With r2SCAN meta-GGA, we obtain for MgScAlS4 (Imma) a mean atomic volume of 20.0 Å3/atom.